Mn7F12 (R-3) | HSE | formation energy: -2.60 eV per atom
LiRh2Ga (Fm-3m) | GGA-PBEsol | formation energy: -0.50 eV per atom
Nb3C3Sb (P21/m) | r²SCAN | formation energy: -0.51 eV per atom
BaFeAs2 (Imm2) | r²SCAN | formation energy: -0.76 eV per atom
MnMg$_{2}$LiN$_{4}$ (Pmn2$_{1}$) | r²SCANh | formation energy: -0.39 eV per atom
In$_{2}$NiSb$_{3}$ (C2/c) | r²SCAN | formation energy: -0.12 eV per atom
IrNdPbLiO$_{6}$ (P2$_{1}$) | r²SCAN | formation energy: -1.80 eV per atom
Hg$_{4}$AgSbSe$_{3}$ (P-43m) | r²SCAN+rVV10 | formation energy: -0.03 eV per atom